face-centered cubic Au by PBEsol => B_0 176 GPa; vs experiment: bulk modulus 165 GPa
CdHgSTe (#156) by PBE+D3(BJ) => B_0 45 GPa
Sc2InAlN4 (Cmmm) by r2SCAN+rVV10 => B_0 216 GPa
L21 Co2MnSi, fixed Co2MnGa cell by MACE-MPA-0 (machine-learned potential) => B_0 144 GPa
SnAs (#225), fixed SnSb cell by LDA => B_0 28 GPa
fluorite-type CoSi2 (#225) by GFN1-xTB (tight binding) => B_0 173 GPa; vs experiment: CoSi2 (Fm-3m): bulk modulus 158 GPa (298 K, 660 A film on Si(100), from fitted C11 and C12, Brillouin scattering)
Al2PdAu (#225), fixed Li2PdAu cell by PET-OMat-S (machine-learned potential) => B_0 216 GPa
WNb3 (#123) by PBE => B_0 201 GPa
Cr2Te3 (R-3) by MACE-MPA-0 (machine-learned potential) => B_0 41 GPa
Cu3CTe (#47) by PET-OMAD-S (machine-learned potential) => B_0 101 GPa
SnSi7 (#215) by PET-OMat-S (machine-learned potential) => B_0 78 GPa
Mg3SnO (Pm-3m) by PBEsol => B_0 75 GPa
HfZrFe2Al2 (#189) by PET-OMat-S (machine-learned potential) => B_0 135 GPa
Cu3S2Se (P3m1) by PET-MAD-S 1.6 (machine-learned potential) => B_0 88 GPa
YPdSn (F-43m) by LDA => B_0 100 GPa
Li8GeO6 (#148) by SevenNet-l3i5+D3(BJ) (machine-learned potential) => B_0 103 GPa